Crystal, Symmetry, Method, Density of states within about 0.2 eV of the Fermi level [states/eV per atom]
tetragonal LaRu2SiAs, I4mm, MS-PBEl, 0.421